First-principles data

The (111) surface of Al2Fe4TaTi [P4/mmm] was studied in r²SCAN, where its surface energy σ equals 2.42 J m-2.
Within r²SCAN+rVV10, CdSiP2 [P4_12_12] is found to have a total magnetic moment per atom of 0.00 μ_B/atom.
Ru2BaO6 [P-31m] was studied in r²SCAN, where its average surface energy of the equilibrium crystal shape equals 0.77 J m-2, its Wulff area ratio A_{hkl}/A_total for the dominant form equals 59 %, its Wulff shape flatness equals 1.19, its elongation ratio of the Wulff shape equals 1, its sphericity Ψ of the equilibrium particle shape equals 0.93 and its E_f of a 5 nm nanoparticle equals -1.574 eV per atom.
AlAgP2S6 [P-31c] was studied in r²SCAN+rVV10, where its total magnetic moment per atom equals 0.00 μ_B/atom.
Within r²SCAN, Hf3B3Sb2 [P-3m1] is found to have an E_f of -0.70 eV per atom.
Mg5Ba5Li4K6H30 [R-3m] was studied in r²SCAN, where its V/N equals 14.2 Å^3/atom.
Ca5Sn2As6 [Pbam] was studied in r²SCAN+rVV10, where its ρ equals 4.46 g/cm3, its E_compound − E_competing phases equals -17 meV per atom and its crystal binding energy relative to isolated atoms equals 3.85 eV per atom.
Al2Si2O7 [P43212] was studied in r²SCAN, where its total magnetic moment per atom equals 0.00 μ_B/atom.
The (012) surface of ZnZrGe [Pnma] was studied in r²SCAN, where its surface energy σ equals 1.41 J m-2.
Within r²SCAN, Al10GaCu3O18 [P1] is found to have a total magnetic moment per atom of 0.00 μ_B/atom.
Within r²SCAN, the (100) surface of Al4Zn2Au3Pd3 [P4/mmm] is found to have a surface energy σ of 1.02 J m-2.
Within HSE06 with spin-orbit coupling where it matters, at 300 K, InYS2 [R-3m] is found to have a density of states effective mass of holes calculated with the HSE06 hybrid functional of 0.35 m_e.
Within r²SCAN+rVV10, HfTa2O11P2F2 [Pc] is found to have a V/N of 14.7 Å^3/atom.
Within r²SCANh, Ga6MnAg8GeO8S8 [P1] is found to have a calculated energy band gap of 1.79 eV.
Within HSE06, TiZn12S13 [I-4] is found to have an E_f of -0.98 eV per atom.
Within the study of a defect in HSE06 (with r²SCAN+rVV10's lattice and size correction), a gallium atom occupying a zinc lattice site (Ga_{Zn}) in BeZnSi2N4 [Pc] is found to have a dopant donor level below the CBM (HSE06) of 0.95 eV, a HSE06 defect acceptor level above the VBM of 5.12 eV and a distance of the deepest charge transition level from the closer band edge, calculated with HSE06 of 0.95 eV.